hydroxylated (101) face of α-cristobalite SiO2 with 4.9 OH nm⁻² present as single silanols, band of the symmetric C-H stretch of CH3 bonded to O (2 modes per cell) at the reacting site after the step O-Hf(OMe)3* + H2S → O-Hf(OMe)2(SH)* + MeOH (earlier: Hf(OMe)4 monomer binds at O-H and loses OMe as MeOH), simulation cell of 1.6 nm² by rev-vdW-DF2 (remark: such values missed their lab check in r2SCAN+rVV10; the product may have lower forms) → mean harmonic wavenumber weighted by IR intensity 2910 cm⁻¹